First-principles data

Hg2P3Cl (space group C2/c), (001) surface, 15.0 Å film by DFT (PBEsol) -> surface energy 0.7 J/m²
(0 1 0)-oriented Cd2HgSTe2 surface (space group Imm2), 8.9 Å film by DFT (LDA) -> surface energy 0.3 J/m²